- gallium monoarsenide [F4̄3m], Ga substituting for As at the As-core 60° perfect dislocation, Burgers vector 1/2⟨110⟩, line along ⟨110⟩, glide plane (111), core structure: glide set, with a 5/7 ring and a single period, one defect per 16.0 Å of line: r²SCAN d_min(Ga–X) in bulk, X = any neighboring atom, charge state -1 2.38 Å, Löwdin charge of Ga in the bulk, charge state -1 -0.25 e, Hirshfeld magnetic moment of Ga in the bulk in charge state -1 0.20 μ_B